Simulation summary

crystal & symmetry & system & theory & result \\
\hline
GeSi2N4 & P21/m & +1% biaxial strain in the (010) plane & HSE06@PBE & calculated E$_g$^dir 5.131 eV \\
SnCSi$_{14}$ & P$\bar{4}$2m, No. 111 & - & SCAN & calculated band gap E$_g$ 0.32 eV \\